First-principles data

Formula; Symmetry; System; Functional; Remark; Result
CaMgSb; I4/mmm; -; DFT-HSE06; -; E_form -0.83 eV atom⁻¹
ruthenium molybdenum nitride (Ru3Mo3N4); P4mm; -; DFT-HSE06; doubtful; average volume per atom 11.2 Å3/atom
Ti6HfTa2In3 intermetallic; Cmmm; -; DFT-r2SCAN; -; calculated E_gap 0.00 eV
palladium silver oxide (PdAgO2); Pmna; -; HSE12s+SOC; doubtful: a missing or small moment may come from starting with too little spin, or none; N(E) within ~0.2 eV of EF 0.309 states/eV per atom
ordered CaCuSb0.5As0.5; P-6m2; -; DFT-r2SCAN; -; E_form -0.84 eV atom⁻¹
CSi3; P-3m1; -; DFT-r2SCAN; -; N(E) within ~0.2 eV of EF 0.154 states/eV per atom
indium chromium oxide (InCrO2); R-3m; -; DFT-PBEsol; -; "transverse acoustic velocity vT in polycrystalline form 2.978 km/s; ΘD (elastic) 426.2 K"
yttrium aluminum fluoride (YAlF6); Fm-3m; -3% (001) biaxial strain; HISS; -; calculated E_gap 10.82 eV
Mg2HgCd3S3Te3; P31m; -; DFT (LDA); -; E_form -0.62 eV atom⁻¹
omega-Ti; -; +0.75% uniaxial strain parallel to [0001]; HSEsol; -; "N(E) within ~0.2 eV of EF 0.467 states/eV per atom; average Fermi velocity 2.297 10⁵ m/s; strain energy 1.053 meV per atom; uniaxial stress σ (positive in tension) 2.219 GPa"
Zr2Ru; P-3m1; -; PET-MAD-S 1.6 (machine-learned potential); without LO-TO splitting; highest optical phonon frequency at Γ 216 cm⁻¹
Tl2SCl6; Immm; -; r2SCAN+rVV10; doubtful; hole effective mass mh* harmonically averaged over directions 1.950 m_0
ordered Cd0.25Zn0.75S0.75Te0.25; P3m1; at 0.5 GPa; DFT-HSE06; without LO-TO splitting; highest optical phonon frequency at Γ 335 cm⁻¹
lanthanum copper indium oxide (LaCu2InO4); P-3m1; -; SevenNet-0 (machine-learned potential); -; "G_Hill 19.73 GPa; VRH-averaged elastic modulus E 55.53 GPa; elastic stiffness constant C11 122.6 GPa; elastic stiffness constant C12 72.55 GPa; elastic stiffness constant C13 80.51 GPa; elastic stiffness constant C33 221.3 GPa"
ordered BeHgSe1.5Te0.5; R3m; -; PET-MAD-S 1.6 (machine-learned potential); -; "elastic stiffness constant C44 13.21 GPa; Hill-averaged Poisson ratio 0.351; longitudinal wave speed cL in a polycrystal 3.354 km/s; transverse acoustic velocity vT in polycrystalline form 1.606 km/s; ΘD (elastic) 185.5 K"
ordered LiGaSe0.5Te1.5; C2; -; DFT (LDA); -; E_form -0.66 eV atom⁻¹
PdSn; P63/mmc; -; DFT-PBEsol; -; "minimum optical phonon frequency ω_min at the Γ point (imaginary modes negative) 110.3 cm⁻¹; basal-plane ρe-ph at 300 K 8.863 uOhm cm; e-ph resistivity at 300 K (I ∥ c) 17.60 uOhm cm; λep 0.456; conduction-electron mean free path at 300 K 9.743 nm"
ordered Zr0.5Ti1.5PbO2; Amm2; -; DFT-r2SCAN; -; average volume per atom 15.4 Å3/atom
CoNi5 intermetallic; P4/mmm; -; DFT-r2SCAN; without LO-TO splitting; highest optical phonon frequency at Γ 296 cm⁻¹
Ba4C3F; Pm-3m; -; DFT (LDA); -; average volume per atom 22.6 Å3/atom
ScNb2Al intermetallic; P4/mmm; -; optB86b-vdW; doubtful; average Fermi velocity 2.625 10⁵ m/s
inverse Heusler Fe2NiGa; -; -; r2SCAN+rVV10; -; "N(E) within ~0.2 eV of EF 0.457 states/eV per atom; average Fermi velocity 4.631 10⁵ m/s; degree of spin polarisation around EF -19.03 %; maximum atom-resolved spin moment 2.862 Bohr magnetons"
Ti3Pd intermetallic; Pm-3n; -; HISS+SOC; -; minimum optical phonon frequency ω_min at the Γ point (imaginary modes negative) 141.4 cm⁻¹
AlIn3O4; Amm2; -; DFT-r2SCAN; -; "Γ-point frequency of the computational cell's topmost phonon branch 655.1 cm⁻¹; ΔH_mix relative to InO (I4/mmm) and AlO (I4/mmm) -20.86 meV per atom"